First-principles data

scandium impurity at the (10-12)[1-210] symmetric tilt boundary in hexagonal close-packed ruthenium, 1 solute atom per 0.69 nm² / DFT (PBEsol) (remark: only its sign in r2SCAN was checked against measurements) / change in Griffith work of interfacial separation per solute atom (Rice-Wang, negative if embrittling), solute at the energetically preferred site on either fracture surface: -1.33 eV